Simulation summary

| Formula | Space group | Functional | Result |
|---|---|---|---|
| hexagonal HfN2 (hafnium dinitride) | P6_3/mmc | r2SCAN+D4 | atomic volume 13.4 Å3/atom |
| Na2CaO2 | Cc | HSE | theoretical band gap 3.94 eV |
| tetragonal CsMgSbAs | I4/mmm | r2SCAN+rVV10 | calculated density 4.38 g cm⁻³; energy above the convex hull of competing phases 100 meV/atom; atomisation energy per atom 2.68 eV atom⁻¹; electronic DOS g(EF) 0.66 per eV per atom |
| monoclinic Mn4Si | C2/m | r²SCAN | maximum atomic magnetic moment μ_max 3.34 μB; magnetisation μ0M 0.00 T; spin polarization ratio at the Fermi energy (absolute value) 0.0 %; ferromagnetic stabilization energy relative to the lowest competing magnetic order -166 meV per magnetic atom |